| Formula | Space group | System | Theory | Remark | Result |
|---|---|---|---|---|---|
| amorphous indium gallium oxide with an atomic In:Ga ratio of 1:5 | - | O atom (bonded to 1 In and 2 Ga at 1.85 to 2.48 Å), quenched structure 6, no defects | HSE06 on r2SCAN geometries | such values missed their lab check; a learned potential made the glass | ¹⁷O quadrupole coupling C_Q (eQV_zz/h) 4.68 MHz |
| Ru30W45N25 in amorphous form | - | melt-and-quench method | r2SCAN on PBEsol geometries | a learned potential made the glass | DOS(E_F) 0.55 states/(eV atom) |
| bare Rh(111) surface | - | C atom (in a molecule with no bond to the surface; bonded to H, N and 2 C; one of 2 alike) of intact adsorbed SiH3(NiPr2), surface coverage 1.01 nm⁻² | r2SCAN ΔSCF on r2SCAN+rVV10 geometries | its lab check passed, but had no case like this; at best metastable, as a reacted form is lower | BE(C 1s) relative to the Fermi edge with single-line experimental calibration 285.08 eV |
| W(110) precovered with 0.5 ML O in threefold hollow sites (2×1), with 3.5 F/nm² then adsorbed | - | reaction 1/2 F2(g) → F(surface), 1.13 nm² surface cell | rev-vdW-DF2//r2SCAN+rVV10 | r2SCAN+rVV10 missed its lab check | mean reaction energy between zero coverage and this coverage -3.76 eV |
| clean β-Si3N4(0001) surface | - | C atom (bonded to H and 2 C, and to Si of the surface) of intact adsorbed Pt(MeCp)Me3, surface coverage 0.67 nm⁻² | r2SCAN+rVV10 | the surface is metastable, as it has a lower form; partly dissociated, with a bond stretched by over 18%; at best metastable, as a reacted form is lower | C–H bond length 1.10 angstrom; bond distance R(C–C) 1.49 angstrom; bond length between adsorbate C and surface Si 1.89 angstrom; z − z(top heavy atom of the adsorbate-free surface) 1.4 angstrom |
| vitreous LaAlO3 | - | reaction La-O + H2 → La-H + H-O of one molecule with one La-O bond, at one representative 2.64 Å La–O bond, attacked La coordinated by 7 O, leaving O by 2 Al and 1 La at 92° and 113° to that bond | r2SCAN on r2SCAN+rVV10 geometries | not checked against measurements; a learned potential made the glass; other bonds change too; the search is unsure in glasses with a metal | initial-state energy (molecule next to the bond) referenced to the free gas and the bare glass 0.25 eV |
| ZnTe | F-43m, no. 216 | H_i, N_defect = 1e20 cm^-3, charge state -1, free-carrier scattering omitted | r2SCAN + T-matrix and Boltzmann transport | this method missed its lab check on dopants that give free carriers; the defect's scattering is probably a little low; rough, as an atom is too loosely held to be harmonic | lattice thermal conductivity (LTC) at T = 200 K 9.26 W/mK; lattice thermal conductivity (LTC) at T = 400 K 5.80 W/mK; lattice thermal conductivity (LTC) at T = 600 K 4.19 W/mK |
| aqueous conversion of [Pt(CH2N5)(OH)(H2O)2] (square planar, singlet, ligand bound by 1 ring N) to [Pt(CH3N5)(OH)2(H2O)] (square planar, singlet, ligand bound by 1 ring N, protonated at ring N) | - | balanced by liquid water; ligand, in any protonation state: 5-aminotetrazolate | ωB97M-V/SMD//B3LYP-D4 with no outer waters | not checked against measurements | standard ΔG at 25 °C 9.7 kJ/mol |